Computed values

Task: estimate the r2SCAN meta-GGA result for nickel disilicide [Fm3̄m, no. 225] (CaF2 prototype, tensile axis ∥ [110], all other σij = 0) (remark: not checked against measurements; approximate; only a few wavevectors were tested).
Answer: true stress at the onset of the first instability (soft phonon mode) 19.8 GPa and engineering strain at which the crystal first becomes unstable in tension 16.1 %